With r2SCAN with half a core hole, we obtain for an O atom (neighbours Zn at 1.91 Å (which has 4 O), In at 2.05 Å (4 O), In at 2.25 Å (6 O), In at 2.52 Å (6 O)) in amorphous InGaZnO4 of low density (5.53 g/cm³) (defect-free, quenched sample 6, 1 eV broadening, energy scale calibrated to ZnO's measured peak) (remark: such values missed their lab check; a learned potential made the glass) a X-ray absorption peak energy Ep (O K edge, 5th of 5 peaks) of 543.9 eV.
With r2SCAN with half a core hole, we obtain for an O atom (neighbours Ga at 1.84 Å (which has 4 O), In at 2.20 Å (6 O), In at 2.21 Å (5 O)) in amorphous multicomponent oxide with In, Ga and Zn cations in a mole ratio of 2:3:1 (non-defective cell, melt-quench realization 6, spectrum broadened by 1 eV, photon energies calibrated using the experimental ZnO peak) (remark: such values missed their lab check; a learned potential made the glass) a X-ray absorption peak energy Ep (O K edge, 5th of 5 peaks) of 545.2 eV.